When the reaction O-H* + SiH3(NiPr2) → O-SiH3* + HNiPr2 (first ligand exchange) on mixed OH- and H-terminated Ge(100)-(2×1), one of each on every dimer, OH all on one side of the dimer row (in-plane supercell area 1.28 nm²) is calculated with transition-state theory on r2SCAN+rVV10 (remark: this method missed its lab check on barriers; a higher saddle may lie on the way), the log10 of the surface reaction rate constant in s⁻¹, starting from the adsorbed state, at 100 °C is 5.2, the log10 of the surface reaction rate constant in s⁻¹, starting from the adsorbed state, at 200 °C is 6.7, the log10 of the surface reaction rate constant in s⁻¹, starting from the adsorbed state, at 300 °C is 7.6 and the log10 of the surface reaction rate constant in s⁻¹, starting from the adsorbed state, at 400 °C is 8.2.